First-principles data

Formula	Symmetry	System	Functional	Remark	Result	measured
Cr1 Mn2 Ru1	Fm-3m	-	LDA	doubtful; without LO-TO splitting	highest optical phonon frequency at Γ 238 cm⁻¹	-
N1 Ti6	P-31m	-	LDA	without LO-TO splitting	highest optical phonon frequency at Γ 596 cm⁻¹	-
N2 Sc1 Zr2	Immm	-	MACE-MPA-0 (machine-learned potential)	-	G_Hill 87.12 GPa; Hill Young's modulus EH 216.6 GPa; ν_VRH 0.243; polycrystalline longitudinal sound velocity 6.613 km/s; transverse sound velocity vt of the polycrystalline aggregate 3.852 km/s; Debye characteristic temperature from elastic data 522.3 K	-
Bi1 K4 Pb2 Sb3	Cm	-	HSE06	-	heat of formation -0.28 eV/atom	-
Cu2 Ge1 Se2 Te2 Zn1	Fmm2	-	PET-MAD-S 1.6 (machine-learned potential)	-	K0 57 GPa	-
Ga1 Mg2 Rh4 Si1	P4/mmm	-	AM05	doubtful: it includes the strain energy of another functional's geometry	heat of formation -0.75 eV/atom	-
ordered Si0.25Ge0.75N	Pm	-	HSE06	-	mean atomic volume 14.0 Å³/atom	-
B1 C4 Cu1 N4	P-43m	biaxially strained by -1.6% in the (001) plane	r²SCAN	-	static relative permittivity 3.3	-
Al1 C2 S1 Ti4	P-6m2	-	PBEsol	-	ρ(300 K) 18.0 uOhm cm	-
La5 O9 Y1	P3m1	-	PBEsol	doubtful	directionally averaged hole effective mass (harmonic mean) 5.553 m_e	-
Al1 Ru1 W1	I4mm	-	PBEsol	-	orientationally averaged ρλ figure of merit 11.97 10⁻¹⁶ Ω m²; basal-plane ρλ 12.74 10⁻¹⁶ Ω m²; out-of-plane (c-axis) ρλ product 10.68 10⁻¹⁶ Ω m²; ν_VRH 0.273; polycrystalline longitudinal sound velocity 5.846 km/s; transverse sound velocity vt of the polycrystalline aggregate 3.265 km/s	-
F6 Pd1 Tl2	Fm-3m	-0.75% strain applied along the [110] axis	HSE06	-	calculated energy band gap 3.05 eV	-
Cu1 Mo1 Nb2	P4/mmm	-	PBEsol	-	mean density of states in a window of roughly ±0.2 eV centred on EF 0.810 states/eV per atom; average Fermi velocity 3.437 10⁵ m/s; direction-averaged ωp 5.398 eV; unscreened plasma energy in the basal plane 5.250 eV; Drude plasma frequency for light polarized along c 5.682 eV; orientationally averaged ρλ figure of merit 8.329 10⁻¹⁶ Ω m²	-
La1 Ni2 P2	I4/mmm	pressure: 7.5 GPa	r²SCAN	-	ΔV/V0 -5.372 %	-
Al1 Te3 Y1	P21/m	-	PET-OMAD-S+D3(BJ) (machine-learned potential)	without LO-TO splitting	highest optical phonon frequency at Γ 384 cm⁻¹	-
wurtzite ZnS	-	-	PBEsol	-	calculated energy band gap 2.16 eV	band gap = 3.91 eV (2H, 2 K, gap at Gamma)